## O/Mo(110) (2×1), 0.5 ML in threefold hollow sites, band of the antisymmetric Mo-N stretch of NH2 bonded to two Mo (one mode per cell) at the reacting site after the step NH3 → NH2* + H* (NH3 dissociates at a bond to H), 1.1 nm² surface cell
PBEsol results
remark: such values missed their lab check in r2SCAN+rVV10; the product may have lower forms
band position (harmonic approximation): 378 cm⁻¹